DFT results

Vanadium diffusion by exchange with a vacancy in cubic OsAl in Pm-3m (starting from V on Os's site and a vacancy of Os, whose lowest pair has V moved to Al's site) was studied in DFT (r2SCAN) (remark: not checked against measurements; an upper bound; activation energies built on it missed their lab check), where its activation energy for migration in three dimensions equals 2.98 eV and its highest transition-state energy among the impurity hops, referenced to the ground-state impurity–vacancy complex equals 2.10 eV.

Within optB86b-vdW on r2SCAN geometries, Be diffusion by exchange with a vacancy in cubic purple plague in Fm-3m (on Al's site, paired with a vacancy of Al) (remark: not checked against measurements; activation energies built on it missed their lab check) is found to have an activation energy for migration in three dimensions of 1.14 eV and a highest transition-state energy among the impurity hops, referenced to the ground-state impurity–vacancy complex of 1.14 eV.

Co diffusion by exchange with a vacancy in orthorhombic iridium monosilicide in Pnma (on Ir's site, paired with a vacancy of Ir, axes b < a < c) was studied in RPBE on r2SCAN geometries (remark: not checked against measurements; activation energies built on it missed their lab check), where its activation energy for migration in the [010] direction equals 2.53 eV, its upper bound on the migration barrier within the (100) plane equals 2.71 eV, its upper bound on the barrier to 3D long-range migration, Em equals 2.82 eV and its highest transition-state energy among the impurity hops, referenced to the ground-state impurity–vacancy complex equals 2.43 eV.

Ti interstitial migration in hexagonal niobium diboride in P6/mmm was studied in RPBE on r2SCAN geometries (remark: not checked against measurements), where its Em in the (001) plane equals 1.20 eV, its activation energy for migration in three dimensions equals 1.44 eV, its dissolution energy of Ti at the rate-limiting saddle point (reference: bulk titanium) equals 10.28 eV, its true interstitial energy above the ground-state configuration on a host lattice site equals 0.61 eV and its Em for the direct interstitial mechanism, solute never residing on a host site equals 0.65 eV.

interstitial-mechanism diffusion of F along the Σ3 (111)/[1-10] symmetric tilt grain boundary of RuAl (CsCl type) was studied in RPBE (remark: not checked against measurements), where its energy barrier to migration along [1-10] equals 1.48 eV, its energy barrier to migration along [11-2] equals 1.48 eV, its migration barrier along the easiest direction, referenced to bulk equals 1.38 eV and its migration barrier in the easiest direction minus the bulk's, plus the segregation energy equals -1.04 eV.

Si diffusion by exchange with a vacancy in cubic hafnium carbide in Fm-3m (on Hf's site, paired with a vacancy of Hf) was studied in DFT (r2SCAN) (remark: not checked against measurements; a lower path may be missing; activation energies built on it missed their lab check), where its activation energy for migration in three dimensions equals 4.11 eV and its highest transition-state energy among the impurity hops, referenced to the ground-state impurity–vacancy complex equals 2.16 eV.

W-vacancy-assisted migration of W-site vanadium in bcc tungsten (path: the lowest for long-range travel) was studied in RPBE, where its E_mig equals 1.77 eV.

Within optB86b-vdW on r2SCAN geometries, Y diffusion by exchange with a vacancy in cubic gold in Fm-3m (on Au's site, paired with a vacancy of Au) (remark: not checked against measurements) is found to have an activation energy for migration in three dimensions of 0.63 eV, a highest transition-state energy among the impurity hops, referenced to the ground-state impurity–vacancy complex of 0.63 eV and an impurity–vacancy binding energy (positive if attractive) of 0.02 eV.

Cr migration by the vacancy mechanism in W2C in P-31m (on W's site, paired with a vacancy of W) was studied in DFT (r2SCAN) (remark: not checked against measurements; activation energies built on it missed their lab check), where its activation energy for migration in the [001] direction equals 2.69 eV, its upper bound on the barrier to 3D long-range migration, Em equals 2.76 eV and its highest transition-state energy among the impurity hops, referenced to the ground-state impurity–vacancy complex equals 1.75 eV.

Within RPBE on r2SCAN geometries, Ta diffusion by exchange with a vacancy in cubic ScAl in Pm-3m (on Sc's site, paired with a vacancy of Sc) (remark: not checked against measurements; activation energies built on it missed their lab check) is found to have an activation energy for migration in three dimensions of 1.64 eV and a highest transition-state energy among the impurity hops, referenced to the ground-state impurity–vacancy complex of 1.64 eV.

Within DFT (PBEsol), diffusion of the interstitial Al along the Σ13 (510)[001] symmetric tilt grain boundary in rock-salt TiN (remark: not checked against measurements; a path might leave an antisite behind) is found to have an energy barrier to migration along [1-50] of 7.57 eV, a migration barrier along the easiest direction, referenced to bulk of -1.33 eV and a migration barrier in the easiest direction minus the bulk's, plus the segregation energy of -9.82 eV.

Within PBEsol on r2SCAN geometries, Bi diffusion by exchange with a vacancy in cubic silver in Fm-3m (on Ag's site, paired with a vacancy of Ag) (remark: not checked against measurements) is found to have an activation energy for migration in three dimensions of 0.74 eV, a highest transition-state energy among the impurity hops, referenced to the ground-state impurity–vacancy complex of 0.47 eV and an impurity–vacancy binding energy (positive if attractive) of 0.20 eV.

Within PBEsol on r2SCAN geometries, Fe interstitial migration in tetragonal iridium oxide in P42/mnm (remark: not checked against measurements) is found to have an activation energy for migration in the [001] direction of 0.37 eV, an activation energy for migration in three dimensions of 1.98 eV and a dissolution energy of Fe at the rate-limiting saddle point (reference: bulk iron) of 2.79 eV.

Vanadium diffusion by exchange with a vacancy in hexagonal Ti2AlN in P63/mmc (on Al's site, paired with a vacancy of Al) was studied in DFT (r2SCAN) (remark: not checked against measurements; an upper bound; activation energies built on it missed their lab check), where its Em in the (001) plane equals 0.94 eV and its highest transition-state energy among the impurity hops, referenced to the ground-state impurity–vacancy complex equals 0.87 eV.

Within PBEsol on r2SCAN geometries, Ru diffusion by exchange with a vacancy in cubic rhodium aluminide in Pm-3m (on Rh's site, paired with a vacancy of Rh) (remark: not checked against measurements; activation energies built on it missed their lab check) is found to have an activation energy for migration in three dimensions of 4.04 eV and a highest transition-state energy among the impurity hops, referenced to the ground-state impurity–vacancy complex of 4.04 eV.

Be diffusion by exchange with a vacancy in hexagonal rhenium in P63/mmc (on Re's site, paired with a vacancy of Re) was studied in PBEsol on r2SCAN geometries (remark: not checked against measurements), where its activation energy for migration in three dimensions equals 1.54 eV, its highest transition-state energy among the impurity hops, referenced to the ground-state impurity–vacancy complex equals 1.19 eV and its impurity–vacancy binding energy (positive if attractive) equals 0.15 eV.